At the r2SCAN+rVV10 level, the reaction O-H* + SiH3(NiPr2) → O-SiH3* + HNiPr2 (first ligand exchange) on monoclinic HfO₂(-111) with hydroxyl coverages of 2.3 OH/nm² (terminal) and 2.3 OH/nm² (bridging) (1.31 nm² cell) shows a length of the newly formed Si-O bond in the product of 1.61 Å.